Crystal & Case & Functional & Remark & Result \\
\hline
substrate-free GeO$_2$ film (tetragonal rutile, P42/mnm) with (101) orientation and 10 layers of cations & uncovered surfaces & r²SCAN+rVV10 & not checked against measurements; the k-mesh can miss a band edge & EA (bulk band edge, mean of both faces) 5.29 eV \\
a free-standing (011) film of 8 cation layers cut from monoclinic (P21/c) Hf0.5Zr0.5O2 & Hf and Zr in alternate planes, with 1 HCl taken up on each face per 38 Å² cell & one-shot HSE06 on r²SCAN+rVV10 orbitals and geometries & not checked against measurements; sensitive to the arrangement of H; the k-mesh can miss a band edge & E$_{EA}$ from the bulk CB edge on the high-vacuum-level side of the film 3.32 eV; electron affinity measured from the bulk E$_C$ to the lower of the two surface vacuum levels 3.23 eV \\
substrate-free TiO$_2$ film (tetragonal rutile, P42/mnm) with (110) orientation and 6 layers of cations & 2×1 cell, bare, 2 Nd on Ti sites and 1 O vacancy per 38 Å² cell, dopants in the outermost cation layer & one-shot HSE06 on r²SCAN+rVV10 orbitals and geometries & not checked against measurements; one-shot gaps come out too wide in this compound; the k-mesh can miss a band edge; 4f levels left out & electron affinity (E$_{vac}$ − E$_C$), near-dopant face 4.46 eV; depth of the conduction band minimum below the vacuum level of the far face 4.38 eV; theoretical electronic band gap (counting any surface states) 3.89 eV \\
a free-standing (110) film of 6 cation layers cut from rutile (P42/mnm) TiO2 & 2×1 cell, bare, doped with 2 Sm for Ti and 1 O vacancy per 38 Å² cell, dopants in the outermost cation layer & one-shot HSE06 on r²SCAN+rVV10 orbitals and geometries & not checked against measurements; includes a lasting rearrangement of the host; one-shot gaps come out too wide in this compound; the k-mesh can miss a band edge; 4f levels left out & electron affinity (E$_{vac}$ − E$_C$), near-dopant face 4.01 eV; depth of the conduction band minimum below the vacuum level of the far face 4.40 eV; theoretical electronic band gap (counting any surface states) 3.86 eV \\
free-standing fluorite-type CeO$_2$ (Fm-3m) nanosheet with (100) faces and 6 cation layers & 29 Å² surface cell, 1 HCl added to each of the top and bottom faces & one-shot HSE06 on r²SCAN+rVV10 orbitals and geometries & not checked against measurements; sensitive to the arrangement of H; one-shot gaps come out too wide in this compound; the k-mesh can miss a band edge & EA (bulk band edge, mean of both faces) 4.31 eV \\
substrate-free SnO$_2$ film (tetragonal rutile, P42/mnm) with (110) orientation and 4 layers of cations & 2×1 supercell, 2 HF adsorbed on each surface per 43 Å² cell & r²SCAN+rVV10 & not checked against measurements; sensitive to the arrangement of H; the k-mesh can miss a band edge & EA (bulk band edge, mean of both faces) 6.75 eV \\
Pca2_1 HfO$_2$ (101) slab in vacuum (8 cation layers) & P ∥ c, 3 HCl(ads) per face, 36 Å² cell & one-shot HSE06 on r²SCAN+rVV10 orbitals and geometries & not checked against measurements; it may have no barrier to the lower form; sensitive to the arrangement of H; only metastable; the k-mesh can miss a band edge & E$_{vac}$ − E$_{CBM}$(bulk) at the positive polar face 3.15 eV; electron affinity χ of the negatively poled surface, referenced to the bulk conduction band minimum 3.74 eV \\
a free-standing (111) film of 6 cation layers cut from brookite (Pbca) TiO2 & indexed on a 9.2 × 5.4 × 5.1 Å cell, bare & one-shot HSE06 on r²SCAN+rVV10 orbitals and geometries & not checked against measurements; one-shot gaps come out too wide in this compound; the k-mesh can miss a band edge & EA (bulk band edge, mean of both faces) 4.05 eV \\